Computed values

Task: estimate the DFT-r2SCAN result for an O atom (bonded to 1 In, 1 Ga and 1 Zn at 1.84 to 2.04 Å) in low-density non-crystalline InGaZnO4 (mass density 5.53 g/cm³) (defect-free, melt-quenched sample 8) (remark: such values missed their lab check; a learned potential made the glass).
Answer: quadrupole coupling C_Q of ¹⁷O 5.52 MHz and field-gradient asymmetry η 0.54